Task: estimate the HSE06 on r2SCAN geometries result for an O atom (neighbours Ga at 1.86 Å (which has 5 O), Zn at 2.05 Å (4 O), In at 2.14 Å (5 O), In at 2.30 Å (6 O); 2.92 Å from the defect) at an O vacancy holding two H (charge 0; as two H on metals; the missing O was bonded to 2 In and 2 Ga; nearest metals Ga at 1.6 Å, Ga at 1.9 Å, In at 2.9 Å, In at 3.4 Å and In at 3.5 Å) in a-InGaZnO (In:Ga:Zn = 3:2:1) (remark: such values missed their lab check; a learned potential made the glass; includes a lasting rearrangement of the glass; the sign means little, as η is near 1).
Answer: C_Q (e²qQ/h) of ¹⁷O 1.81 MHz and EFG asymmetry parameter η 0.98